RPBE//rev-vdW-DF2 run on Ni(CO)₄/SiH₂I₂ process 2 Ni(CO)₄ (gas) + 3 SiH₂I₂ (gas) -> Ni₂Si (solid) + 2 SiHI₃ (gas) + 8 CO (gas) + 2 H₂ (gas) (remark: this method missed its lab check, putting depositions too far uphill) finished: reaction energy from total electronic energies = 3.82 eV, thermodynamic driving force as ΔG of reaction at 200 °C, each gas at 1 bar = -0.91 eV, thermodynamic driving force as ΔG of reaction at 300 °C, each gas at 1 bar = -1.80 eV, thermodynamic driving force as ΔG of reaction at 400 °C, each gas at 1 bar = -2.69 eV
RPBE//rev-vdW-DF2 run on reaction 6 Al(C2H5)3(g) + 1/2 [ScCl3]2(g) → Al3Sc(s) + 3 Al(C2H5)2Cl(g) + 12 C2H4(g) + 6 H2(g) (remark: this method missed its lab check, putting depositions too far uphill) finished: reaction energy from total electronic energies = 9.18 eV, thermodynamic driving force as ΔG of reaction at 200 °C, each gas at 1 bar = -1.32 eV, thermodynamic driving force as ΔG of reaction at 300 °C, each gas at 1 bar = -3.16 eV, thermodynamic driving force as ΔG of reaction at 400 °C, each gas at 1 bar = -4.98 eV
optB88-vdW//rev-vdW-DF2 run on reaction TiCpCl3(g) + 21/4 SiH3Cl(g) → TiSi2(s) + CpH(g) + 7/4 SiHCl3(g) + 3/2 SiCl2(g) + 13/2 H2(g) (remark: this method missed its lab check, putting depositions too far uphill) finished: reaction energy from total electronic energies = 2.77 eV, thermodynamic driving force as ΔG of reaction at 200 °C, each gas at 1 bar = 0.17 eV, thermodynamic driving force as ΔG of reaction at 300 °C, each gas at 1 bar = -0.32 eV, thermodynamic driving force as ΔG of reaction at 400 °C, each gas at 1 bar = -0.81 eV
optB88-vdW//rev-vdW-DF2 run on reaction IrH(PF3)4(g) + SiHCl3(g) + 1/2 H2(g) → IrSi(s) + 4 PF3(g) + 3 HCl(g) (remark: this method missed its lab check, putting depositions too far uphill) finished: reaction energy from total electronic energies = 3.08 eV, thermodynamic driving force as ΔG of reaction at 200 °C, each gas at 1 bar = -0.48 eV, thermodynamic driving force as ΔG of reaction at 300 °C, each gas at 1 bar = -1.16 eV, thermodynamic driving force as ΔG of reaction at 400 °C, each gas at 1 bar = -1.83 eV